Computed values

| Crystal | Space group | Case | Theory | Remark | Result |
|---|---|---|---|---|---|
| α-cristobalite SiO2(101) with 4.9 F atoms per nm² | - | reaction Si* + F* + HCl(g) → SiCl* + HF(g) at a top Si atom (originally bonded to 3 O and 1 F), surface unit cell of 1.63 nm² | HSE06-D3(BJ)//r2SCAN+rVV10 | not checked against measurements | ligand-uptake reaction energy 0.42 eV |
| the gas-phase dissociative ionization e⁻ + TiBr → Ti⁺ + Br + 2 e⁻ | - | - | B2GP-PLYP-D3(BJ)//ωB97X-D3(BJ) | not checked against measurements; includes a large, rough spin-orbit shift | reaction threshold energy from thermochemistry at 0 K 10.47 eV |
| gas-phase reaction Ti(NHMe)(OMe)3 → Ti(OMe)3 + NHMe | - | - | ωB97M-V//PBE0-D3(BJ) | not checked against measurements | bond dissociation enthalpy (BDE) at 298 K 296.4 kJ mol⁻¹; Gibbs free energy of reaction at 298 K and 1 bar 237 kJ mol⁻¹; Gibbs free energy of reaction at 500 K and 1 bar 195 kJ mol⁻¹; Gibbs free energy of reaction at 700 K and 1 bar 154 kJ mol⁻¹ |
| RuAl | Pm-3m | free-standing 1.12 nm thick (111) film, 13 atomic layers, both faces Al-terminated, with 6.5 N atoms/nm² adsorbed in an ordered layer on the top face | r²SCAN | this method missed its lab check on elements' work functions; the adsorbed layer is unstable against desorbing as molecules | WF (avg. of top and bottom faces) 4.42 eV |
| MoSi2-type Hf2Cu | I4/mmm | r2SCAN-optimized geometry | LAK + Boltzmann transport with a constant relaxation time | the same calculation in r2SCAN missed its lab check on Hall coefficients for a constant mean free path; a component's sign depends on the scattering that is assumed | ordinary low-field Hall coefficient R_H for B ∥ a at 295 K (negative for electrons) 8.90 ×10⁻¹⁰ m³/C; low-field ordinary Hall coefficient R_H at 295 K for B ∥ c 0.464 ×10⁻¹⁰ m³/C; directionally averaged low-field Hall coefficient R_0 at T = 295 K 6.09 ×10⁻¹⁰ m³/C |
| CuH/Cu(111) | - | - | rev-vdW-DF2 | - | net charge of the adsorbed species by Bader analysis -0.12 e; ΔΦ_ads at an area of 0.9 nm² per adsorbate -0.38 eV; highest harmonic vibrational frequency of the adsorbate 830 cm^-1 |
| bond-breaking attack by two HF on the Si–C bond of the low-k SiOCH model cluster SiF3–CH3 in water | - | explicit solvation by 3 extra waters, 1 molar etchant in preassociated form, associative channel | PBE0-D3(BJ)/SMD//B3LYP-D4 | this method missed its lab check; the change with temperature is unreliable | log10 of the Eyring rate constant per bond (s⁻¹) at 80 °C and 1 M preassociated etchant -9.6 |
| GeSi3 | P-4m2 | substitutional As on the Si site, ordered alloy, Wyckoff position 2g with 2 Si and 2 Ge neighbors at an average distance of 2.38 Å | DD-RSH-CAM | a less sure level; may be too deep; this method missed its lab check | charge-state transition level (1+/0) referenced to the VBM 0.74 eV; charge-state transition level (1+/0) under the CBM 0.16 eV |
| Ba | Im-3m | r2SCAN-optimized geometry | HSE06 + Boltzmann transport with a constant mean free path | not checked against measurements; the structure isn't fully relaxed | three-axis average of the transverse orbital MR at a field-mean free path product of 100 T nm 0.46 %; three-axis average of the transverse orbital MR at a field-mean free path product of 1000 T nm 32 %; three-axis-averaged longitudinal orbital magnetoresistance at Bλ = 100 T·nm 0.34 %; three-axis-averaged longitudinal orbital magnetoresistance at Bλ = 1000 T·nm 20 % |
| InGaZnO4 | P2/m | O vacancy adjacent to substitutional Hf on the In site, ordered cation sublattice, sites In(6 O, d̄ = 2.19 Å) and O(3 In + 1 Zn, d̄ = 2.12 Å), M = 1 μB at q = +2 and 0 μB at q = +1, metastable state for q = +2 | DD-r2SCAN | one charge is never the lowest (negative U); the pair isn't bound at some charges; one vibration describes it poorly; such values missed their lab check | Huang–Rhys factor for lattice relaxation after the charge-state change +1 → +2, evaluated in charge state +2 61; ħω_eff, charge state q = +2, along the +2/+1 configuration coordinate 19 meV; Huang–Rhys factor for lattice relaxation after the charge-state change +2 → +1, evaluated in charge state +1 46; ħω_eff, charge state q = +1, along the +2/+1 configuration coordinate 19 meV; emission linewidth at 0 K for hole capture by the +1 charge state 0.44 eV |
| aqueous reaction of HF with Si(NH2)2F–NHSiH3 (a molecular model of silicon nitride) to cleave the Si–N linkage | - | 6 extra explicit H2O, [etchant] = 1 M, associative pathway | r2SCAN-D4/SMD//B3LYP-D4 | this method missed its lab check | free energy ΔG of the fourth reaction intermediate referenced to infinitely separated reactants (adduct, 25 °C) -82.3 kJ mol⁻¹; ΔG‡ of TS5 measured from the separated reactants (H-transfer step, 25 °C) -59.7 kJ mol⁻¹; relative Gibbs energy of intermediate 5 (adduct, 25 °C, separated reactants = 0) -57.2 kJ mol⁻¹; Gibbs energy of the sixth transition state relative to the separated reactants (H transfer, 25 °C) -50.1 kJ/mol; Gibbs free energy of intermediate 6 (adduct) relative to the separated reactants at 25 °C -43.2 kJ mol⁻¹; Gibbs energy of the seventh transition state relative to the separated reactants (Si-N breaks, 25 °C) -27.7 kJ/mol |
| the aqueous conversion of [Sc(NH3)(OH)(H2O)4]²⁺ (octahedral, singlet) to [Sc(NH3)(OH)(H2O)5]²⁺ (pentagonal bipyramidal, singlet) | - | balanced by liquid water | PBE0-D3(BJ)/SMD//B3LYP-D4 with no outer waters | not checked against measurements | ΔG° at 25 °C 17.1 kJ mol⁻¹ |